[LC-ωPBE-D3(BJ)/SMD//B3LYP-D4] HO₂⁻-mediated Si–H bond oxidation of the Si model cluster SiH₂(SiH₃)–H in water, 3 further explicit waters, etchant at 1 mol/L, multistep oxidation (remark: this method missed its lab check): free energy of activation ΔG_act (25 °C, max. rise from reactants or any prior minimum) = 106.0 kJ mol⁻¹, log10 of the Eyring rate constant per bond (s⁻¹) at 25 °C and 1 M etchant = -5.8
[LC-ωPBE-D3(BJ)/SMD//B3LYP-D4] the aqueous cleavage of the Si-N bond of Si(OH)3-NH2 (a cluster model of silicon nitride) by OH⁻, 4 further explicit waters, etchant at 1 mol/L, an alternative to the lowest path found, associative path (remark: this method missed its lab check; ωB97M-V's Si-N barriers are far below those from measured etch rates): free energy of activation ΔG_act (25 °C, max. rise from reactants or any prior minimum) = 52.6 kJ mol⁻¹
[LC-ωPBE-D3(BJ)/SMD//B3LYP-D4] cleavage of the Si-N bond in SiF₃-N(SiH₃)₂ (Si3N4 cluster model) by aqueous F⁻ in the presence of NH₄⁺, 3 further explicit waters, etchant at 1 mol/L, its parts already together, associative path (remark: this method missed its lab check; ωB97M-V's Si-N barriers are far below those from measured etch rates): free energy of activation ΔG_act (25 °C, max. rise from reactants or any prior minimum) = 37.0 kJ mol⁻¹, log₁₀(k_TST/s⁻¹) per bond (25 °C, [preassociated etchant] = 1 M) = 6.3
[PBE0-D3(BJ)/SMD//B3LYP-D4] cleavage of the B–O bond in the [BF(OH)₂-OH]⁻ anion by aqueous HF, 3 further explicit waters, etchant at 1 mol/L, dissociative path (remark: this method missed its lab check): free energy of activation ΔG_act (25 °C, max. rise from reactants or any prior minimum) = 38.2 kJ mol⁻¹, log10 of the Eyring rate constant per bond (s⁻¹) at 25 °C and 1 M etchant = 6.1
[r2SCAN-D4/SMD//B3LYP-D4] splitting of Si(OSiH₃)(CH₃)₂–OSiH₃ (a cluster mimicking low-k organosilica) at the Si–O bond by F⁻ in water, 3 further explicit waters, etchant at 1 mol/L, direct path with no adduct (remark: this method missed its lab check; a lower path may exist): free energy of activation ΔG_act (25 °C, max. rise from reactants or any prior minimum) = 116.0 kJ mol⁻¹, log10 of the Eyring rate constant per bond (s⁻¹) at 25 °C and 1 M etchant = -7.5
[r2SCAN-D4/SMD//B3LYP-D4] Al-O bond breaking by H2O in the water-solvated AlF₂(H₂O)-OAl(OH)₂(H₂O) cluster model of Al₂O₃, 3 further explicit waters, in pure water, hydrolysis (remark: this method missed its lab check; the metal has fewer neighbors than in many solids, so may react far more easily than its film; the metal may hold too few waters; ωB97M-V's barriers on metals are below measured ones; forms with a further bridge, which can be much lower, were left out): free energy of activation ΔG_act (25 °C, max. rise from reactants or any prior minimum) = 46.2 kJ mol⁻¹, log10 of the Eyring rate constant per bond (s⁻¹) in pure water at 25 °C = 4.7
[ωB97M-V/C-PCM//B3LYP-D4] Si–Si bond cleavage by water in the Si cluster model Si(SiH₃)₂(OH)-SiH₃ in the aqueous phase, 2 further explicit waters, in pure water, a second alternative to the lowest path found, direct path with no adduct (remark: this method missed its lab check): free energy of activation ΔG_act (25 °C, max. rise from reactants or any prior minimum) = 129.1 kJ mol⁻¹
[r2SCAN-D4/SMD//B3LYP-D4] the aqueous cleavage of the Si-N bond of Si(NH2)3-N(CH3)2 (a cluster model of SiCN) by HF, 3 further explicit waters, etchant at 1 mol/L, associative path (remark: this method missed its lab check; ωB97M-V's Si-N barriers are far below those from measured etch rates): free energy of activation ΔG_act (25 °C, max. rise from reactants or any prior minimum) = 25.9 kJ mol⁻¹, log10 of the Eyring rate constant per bond (s⁻¹) at 25 °C and 1 M etchant = 8.3
[r2SCAN-D4/SMD//B3LYP-D4] breaking of the silicon–oxygen bond of Si(OSiH₃)(OH)₂-OSiH₃, a cluster mimicking SiO₂, by the F⁻ anion with the NH₄⁺ cation in water, 3 further explicit waters, etchant at 1 mol/L, its parts already together, an alternative to the lowest path found, associative path (remark: this method missed its lab check): free energy of activation ΔG_act (25 °C, max. rise from reactants or any prior minimum) = 64.1 kJ mol⁻¹
[PBE0-D3(BJ)/SMD//B3LYP-D4] breaking of the Si-C bond in a cluster model of SiC or SiCO, Si(OH)₃-CH₂SiH₃, through acid hydrolysis with H₃O⁺ in water, 4 further explicit waters, etchant at 1 mol/L, direct path with no adduct (remark: this method missed its lab check; probably too high, as the hydronium must stay beside the bond): free energy of activation ΔG_act (25 °C, max. rise from reactants or any prior minimum) = 151.2 kJ mol⁻¹, log10 of the Eyring rate constant per bond (s⁻¹) at 25 °C and 1 M etchant = -13.7
[ωB97M-V/C-PCM//B3LYP-D4] the aqueous cleavage of the Si-C bond of Si(CH2SiH3)2F-CH2SiH3 (a cluster model of SiC or SiCO) by HF2⁻, 3 further explicit waters, etchant at 1 mol/L, an alternative to the lowest path found, associative path (remark: this method missed its lab check): free energy of activation ΔG_act (25 °C, max. rise from reactants or any prior minimum) = 164.9 kJ mol⁻¹
[r2SCAN-D4/SMD//B3LYP-D4] the aqueous cleavage of the Si-O bond of Si(OH)3-OHf(OH)3 (a cluster model of a silicate of Hf) by water, 3 further explicit waters, in pure water, an alternative to the lowest path found, associative path (remark: this method missed its lab check; the metal has fewer neighbors than in many solids, so may react far more easily than its film; the metal may hold too few waters; forms with a further bridge, which can be much lower, were left out): free energy of activation ΔG_act (25 °C, max. rise from reactants or any prior minimum) = 84.8 kJ mol⁻¹